With PBEsol+DMFT, we obtain for NiZn2Al (space group P63/mmc) a largest long-lived d-shell local moment in the paramagnetic state of 0.006 μ_B, a largest instantaneous d-shell magnetic moment of 0.882 μ_B and a quasiparticle mass renormalisation of 1.056. With BEEF-vdW, we obtain for KHBr2 (space group I4/mcm) a lowest zone-centre optic mode frequency (negative when imaginary) of 39.60 cm⁻¹. Calculations on Ti5Ni3Pd3Al (space group Imm2) with DFT-PBEsol yield a V/N of 13.9 Å3/atom. With DFT-HSE06, we obtain for CdZr3C2 (space group P63/mmc) (remark: doubtful: it includes the strain energy of another functional's geometry) a ΔEf of -0.81 eV atom⁻¹.